DFT results

Compound & Space group & Functional & Remark & net magnetization [μB/atom] \\
\hline
La$_{4}$As$_{3}$ & I$\bar{4}$3d, cubic & r2SCAN+rVV10 & - & 0.0 \\
AlGa$_{2}$Fe & P4$_{2}$/mnm, tetragonal & r²SCAN & - & 0.0 \\
CsRbGa$_{2}$TaO$_{9}$As & P2$_{1}$, monoclinic & r²SCAN & - & 0.0 \\
Ag$_{2}$Te$_{5}$ & R$\bar{3}$m, rhombohedral & vdW-DF-cx & - & 0.0 \\
Th$_{2}$Ge$_{2}$NbN$_{7}$ & P$\bar{4}$2$_{1}$m, tetragonal & HSE & - & 0.0 \\
YMnCo4 & P-6m2 & r²SCAN & - & 1.6 \\
CrFeSr$_{2}$AsO$_{3}$ & P4/nmm, tetragonal & r²SCAN & - & 0.0 \\
CuLi$_{6}$B$_{4}$O$_{10}$ & P$\bar{1}$, triclinic & r2SCAN+U & the magnetic order is undecided & 0.0 \\
Al$_{8}$Si$_{15}$As$_{9}$ & P3m1, trigonal & r²SCAN & - & 0.0 \\
CuNi4O5 & Cmcm & r2SCAN+U & - & 0.0 \\
NbAu$_{3}$Te$_{3}$Se & R3m, rhombohedral & r2SCAN+rVV10 & - & 0.0 \\
BaSr3Mn4O12 & P-6m2 & r2SCAN+U & - & 0.0 \\